Simulation summary

Calculations on one impact of a neutral 25 eV Ne atom on Si(100)-(2×1) surface with all dimers doubly occupied by Cl (one per dimer atom) (along the normal, straight-in line passing 1.91 Å from Si (z = −1.2 Å) and 0.14 Å from Si (z = −2.5 Å), z from the top, slab at 0 K, depth convention positive below the host's highest atom) with r²SCAN molecular dynamics (remark: one trajectory, not a mean) yield a slab kinetic energy at 0.8 fs of 0.00 eV, a slab kinetic energy at 5 fs of 0.00 eV, a slab kinetic energy at 9.3 fs of 0.00 eV, a slab kinetic energy at 13.5 fs of 0.01 eV, a slab kinetic energy at 17.7 fs of 0.01 eV and a slab kinetic energy at 21.9 fs of 0.02 eV.